Computed values

With r2SCAN, we obtain for the iridium germanide Ir₆Ge (P6₃/mmc, No. 194) a net magnetization of 0.0 Bohr magnetons per atom. With r2SCAN, we obtain for HfVZn2 (P4/nmm) a mean atomic volume of 16 Å3/atom. With r²SCAN+rVV10, we obtain for the manganese titanium telluride MnTiTe₂ (P2₁/c, No. 14) a calculated E_gap of 0.2 eV. Calculations on the mercury zinc selenide HgZnSe₂ (R3m, No. 160) with AFQMC on cohesion (against r²SCAN+rVV10) yield a cohesive energy correction ΔE_coh from AFQMC of -0.13 eV/atom. With r2SCAN, we obtain for the (01-12) surface of Ni2Cu (P-3m1) a surface energy γ of 2.1 J/m2. With AFQMC on the volume (with the RPA's size correction), we obtain for Be₂AlPN₄ (Pmn2₁, No. 31) a bulk modulus from auxiliary-field quantum Monte Carlo of 223 GPa, a volume from auxiliary-field quantum Monte Carlo of 8.43 Å3/atom and an AFQMC volume correction of 0.5 %. With r2SCAN, we obtain for Cs2AuBi (Cmcm) a net magnetization of 0.0 Bohr magnetons per atom. Calculations on the cobalt palladium zirconium oxide CoPd₂ZrO₆ (Cmmm, No. 65) with r²SCAN+U yield a D_calc of 6.60 g/cm^3 and a formation energy ΔEcp relative to the most competing phases of 106 meV/atom. Calculations on Ni₃CuGe₃Si (Pm, No. 6) with r²SCAN+rVV10 yield a shear modulus G of 49.7 GPa and a Young's modulus of 133 GPa. Calculations on BaZnAs₂O₅ (C2/c, No. 15) with r2SCAN yield a calculated smallest direct gap of 3.16 eV. Calculations on the (101) surface of YOsAl (Imma) with r2SCAN yield a surface energy γ of 1.5 J/m2. Calculations on In₃AlBi₄ intermetallic (P4̄3m, No. 215) with PBEsol yield an E_form of 0.1 eV/atom. Calculations on AgI (silver(I) iodide) (P4̄2₁m, No. 113) with HSE06 yield a calculated E_gap of 2.2 eV. In experiments on AgI (phase not stated), the band gap is 2.7 eV (298 K). Calculations on AlSi3N5 (R3m) with r2SCAN yield a mean atomic volume of 10 Å3/atom. Calculations on the strontium lanthanum silicide Sr₂LaSi (P2₁/c, No. 14) with r2SCAN yield a D_calc of 3.51 g/cm^3, a formation energy ΔEcp relative to the most competing phases of 21 meV/atom, an E_coh of 3.45 eV/atom and a N(EF) of 0.50 per eV per atom. Calculations on GdCuZn₂Cr₈S₁₆ (R3m, No. 160) with HSE06 yield a calculated E_gap of 2.1 eV. Calculations on ScGa5As (P1) with r2SCAN yield an E_form of -0.3 eV/atom. With r2SCAN, we obtain for NiPdCu intermetallic (I4mm, No. 107) (remark: the magnetic order is undecided) a net magnetization of 0.3 Bohr magnetons per atom. Calculations on NiAs-type cobalt monoantimonide (P6₃/mmc, No. 194) with r²SCAN+rVV10 yield a D_calc of 9.09 g/cm^3, an E_coh of 3.94 eV/atom and a N(EF) of 0.487 per eV per atom. Measurements on it find a density of 8.8 g/cm³. With r²SCAN+U+rVV10, we obtain for the bismuth cobalt oxide Bi₂Co₂O₅ (Pc, No. 7) a calculated E_gap of 2.0 eV. Calculations on MgAlPO (Imm2) with r²SCAN+rVV10 yield a D_calc of 2.64 g/cm^3, a formation energy ΔEcp relative to the most competing phases of 132 meV/atom and an E_coh of 4.74 eV/atom. With r²SCAN+rVV10, we obtain for WTe (P63/m) (no spin) an E_form of 0.0 eV/atom. Calculations on NaSrAuHgAs₂ (P2₁/m, No. 11) with r²SCAN+rVV10 yield a mean atomic volume of 24 Å3/atom. Calculations on Sb₂TeS₂O₁₄ (C2/m, No. 12) with HSE06 yield a calculated smallest direct gap of 3.75 eV. Calculations on the calcium niobium oxide Ca₃NbO₅ (P1̄, No. 2) with r2SCAN yield a calculated smallest direct gap of 0.70 eV. Calculations on MgAl₂SiO₆ (Cmcm, No. 63) with r2SCAN yield a calculated smallest direct gap of 5.92 eV. With r2SCAN, we obtain for the silver scandium fluoride AgScF₆ (Fm3̄m, No. 225) a D_calc of 3.30 g/cm^3, a formation energy ΔEcp relative to the most competing phases of 79 meV/atom and an E_coh of 4.15 eV/atom. Calculations on CuPI₅ (P1, No. 1) with r²SCAN+rVV10 yield a mean atomic volume of 36 Å3/atom. With r²SCAN+rVV10, we obtain for the titanium copper antimonide Ti₃Cu₃Sb₄ (Fdd2, No. 43) a D_calc of 7.11 g/cm^3, a formation energy ΔEcp relative to the most competing phases of 234 meV/atom, an E_coh of 3.97 eV/atom and a N(EF) of 0.43 per eV per atom. With r2SCAN, we obtain for a (112) slab of MgFe₂Ir₄Al intermetallic (P4/mmm, No. 123) a surface energy γ of 2.4 J/m2. With r2SCAN, we obtain for the calcium zinc oxide CaZn₂O₃ (Imm2, No. 44) a D_calc of 4.81 g/cm^3, a formation energy ΔEcp relative to the most competing phases of 26 meV/atom and an E_coh of 4.40 eV/atom. Calculations on the (100) surface of Mn3NiSi (P213) with r2SCAN yield a surface energy γ of 2.0 J/m2.